Formula, Space group, System, Functional, Remark, Result, measured
θ-Al2O3, -, "Mg_i migration, charge state +2", r²SCAN, this method missed its lab check, migration barrier (along [0 1 0]) 0.50 eV, -
monoclinic ZrO2, "P21/c, #14", "Sn_i migration, charge state 0", r²SCAN, -, migration barrier (along [1 0 1]) 2.17 eV; upper bound on the migration barrier (in all three dimensions) 2.43 eV, -
GaAl3N4, "Cm, #8", "vacancy-mediated N self-diffusion, ion charge: -3, path: the easiest", HSE06 on a learned potential's paths, -, migration barrier 3.02 eV, -
wurtzite GaN, -, "B_i migration, charge state +1", r²SCAN, this method missed its lab check, migration barrier (within the (0 0 1) plane) 1.42 eV, -
Y3TaO7, "C2221, #20", "vacancy-mediated Y self-diffusion, ion charge: 3, path: the easiest", r²SCAN on a learned potential's paths, -, migration barrier 2.43 eV, -
V4Zn5, "I4/mmm, #139", "vacancy-mediated Zn self-diffusion, path: the easiest", r²SCAN on a learned potential's paths, -, migration barrier 0.40 eV, -
β-Si3N4, "P63/m, #176", "Cr_i migration, charge state +2, unpaired electrons: 4", HSE06, -, migration barrier (along [0 0 1]) 0.36 eV, -
Si, -, "O migration by the vacancy mechanism, diamond-cubic, on Si's site, paired with a vacancy of Si, charge -2", RPA+ on HSE06's orbitals, "In HSE06 the form with 2 unpaired electrons is 0.09 eV lower, and its own barrier is 1.96 eV; HSE06's gap at that k-point is only 0.34 eV in one structure, and the RPA is unsure at small gaps; The program warned of gap_may_close; this method missed its lab check", migration barrier (in all three dimensions) 1.63 eV, -
MoS2, P63/mmc, "Zn migration by the interstitial mechanism, bulk 2H, charge 0", r²SCAN, -, migration barrier (within the (0 0 1) plane) 0.96 eV, -
anatase TiO2, "I41/amd, #141", "vacancy-mediated Y diffusion on the Ti sublattice, charge state -5", HSE06, "The guest and the vacancy have formal charges of one sign, so they may repel, and be kept together only by the definition", migration barrier (along [0 1 0]) 2.26 eV; top of the highest hop in which the guest moves 1.97 eV, -
In2O3, -, "Br migration by the interstitial mechanism, bixbyite, charge +1", CCSD(T) embedded in RPA+, this method missed its lab check, migration barrier (in all three dimensions) 1.17 eV, -
CdTe, F-43m, "Cu migration by the interstitial mechanism, zinc-blende, charge +1", r²SCAN, -, migration barrier (in all three dimensions) 0.43 eV, -
diamond-cubic C, -, "Ru_i migration, charge state 0, unpaired electrons: 2", RPA+ on r²SCAN's orbitals, "If the spin changes on the way, to 0 unpaired electrons, the barrier in r2SCAN could be as low as 4.01 eV; If the spin changes on the way, to 0 unpaired electrons, the barrier in HSE06 could be as low as 3.85 eV; The program warned of lost_moment", migration barrier (in all three dimensions) 4.32 eV, -
zinc-blende AlAs, "F-43m, #216", "N_i migration, charge state -1", HSE06, -, migration barrier (in all three dimensions) 1.70 eV, -
BN, F-43m, "Br migration by the interstitial mechanism, zinc-blende, charge -1", HSE06, -, migration barrier (in all three dimensions) 4.22 eV, -
3C-SiC, "F-43m, #216", "Zr_i migration, charge state +4", r²SCAN, "In r2SCAN a form with the displaced host atom further from the guest, or the host further rearranged, lies up to 0.5 eV below the lowest compact form", migration barrier (in all three dimensions) 2.89 eV, -
zinc-blende ZnSe, -, "W_i migration, charge state +3, unpaired electrons: 3", RPA+ on r²SCAN's orbitals, this method missed its lab check, migration barrier (in all three dimensions) 1.57 eV, -
bulk 2H-WSe2, "P63/mmc, #194", "Mo_i migration, charge state +2, unpaired electrons: 4", HSE06, "r2SCAN's barrier changed by -0.13 eV from the smaller supercell to the larger, so it may not be converged in the cell's size", migration barrier (within the (0 0 1) plane) 0.85 eV, -
WS2, P63/mmc, "Li migration by the interstitial mechanism, bulk 2H, charge +1", HSE06, -, migration barrier (within the (0 0 1) plane) 0.49 eV, -
hexagonal La2O3, -, "Cu_i migration, charge state +1", r²SCAN, this method missed its lab check, migration barrier (within the (0 0 1) plane) 0.29 eV, -
CuAu-ordered CuAlSe2, -, "vacancy-mediated Cu self-diffusion, ion charge: 1, path: the easiest", HSE06 on a learned potential's paths, -, migration barrier 0.57 eV, -
monoclinic HfO2, -, "Cu_i migration, charge state +2, unpaired electrons: 1", RPA+ on r²SCAN's orbitals, this method missed its lab check, migration barrier (in all three dimensions) 3.28 eV, -
LaY3Se6, "P21/m, #11", "Se_i migration, path: the easiest", HSE06 on a learned potential's paths, -, migration barrier 0.53 eV, -
rutile GeO2, "P42/mnm, #136", "vacancy-mediated Hf diffusion on the Ge sublattice, charge state -4", HSE06, -, migration barrier (along [1 1 0]) 3.24 eV; top of the highest hop in which the guest moves 3.03 eV, -
zircon-type ZrSiO4, -, "Cl_i migration, charge state -1", HSE06, "In r2SCAN a form with the displaced host atom further from the guest, or the host further rearranged, lies up to 0.5 eV below the lowest compact form; this method missed its lab check", migration barrier (along [0 0 1]) 0.07 eV, -
Ruddlesden-Popper Ba2ZrS4, -, "S_i migration, path: the easiest", HSE06 on a learned potential's paths, -, migration barrier 0.56 eV, -
bixbyite Y2O3, -, "vacancy-mediated F diffusion on the O sublattice, charge state +3", RPA+ on HSE06's orbitals, "The guest and the vacancy have formal charges of one sign, so they may repel, and be kept together only by the definition; this method missed its lab check", migration barrier (in all three dimensions) 1.19 eV, -
rutile SnO2, -, "Ca_i migration, charge state +2", r²SCAN, this method missed its lab check, migration barrier (along [0 0 1]) 0.21 eV, -
zinc-blende ZnS, "F-43m, #216", "Zr_i migration, charge state +2", r²SCAN, -, migration barrier (in all three dimensions) 0.74 eV, -
Al, Fm-3m, "Mg migration by the vacancy mechanism, fcc, on Al's site, paired with a vacancy of Al", r²SCAN, -, migration barrier (in all three dimensions) 0.71 eV; top of the highest hop in which the guest moves 0.61 eV; activation energy of diffusion 1.48 eV; vacancy formation energy 0.79 eV; solute-vacancy binding energy (positive if they attract) 0.02 eV, "Al (fcc, Fm-3m): activation energy of diffusion = 130 kJ/mol (for Mg)"
HfZrO4, -, "Co migration by the interstitial mechanism, ordered ferroelectric, charge 0, unpaired electrons: 1", RPA+ on HSE06's orbitals, this method missed its lab check, migration barrier (along [1 0 0]) 1.58 eV, -
zinc-blende GaAs, "F-43m, #216", "S_i migration, charge state 0", HSE06, -, migration barrier (in all three dimensions) 0.87 eV, -